Formula & System & Method & Remark & Result \\
\hline
SnO$_2$ glass & reaction Sn-O + H2 → Sn-H + H-O of one molecule with one Sn-O bond, reaction product for a single bond of length 2.05 Å selected for low TS energy, target Sn bound to 5 O, departing O bound to 3 Sn at 102° and 131° from the bond & r2SCAN+rVV10 & a learned potential made the glass; other bonds change too; reducing the cations instead may be far more favourable; the attacked bond doesn't fully break & net charge on the attacked Sn by Bader partitioning 2.35 e; Bader effective charge of the departing O atom -1.31 e; net atomic charge of the molecule's attacking H from Bader analysis -0.32 e; Bader effective charge of the H atom that undergoes transfer 0.64 e \\
ZnSnO$_3$ glass & reaction Sn-O + H2 → Sn-H + H-O of one molecule with one Sn-O bond, at one 1.96 Å bond picked for a low product, with the attacked Sn bonded to 5 O, and the leaving O to 1 Sn and 2 Zn at angles of 110° and 112° to the bond, before the molecule comes & r2SCAN+rVV10 & a learned potential made the glass & net charge on the attacked Sn by Bader partitioning 2.46 e; Bader effective charge of the departing O atom -1.24 e \\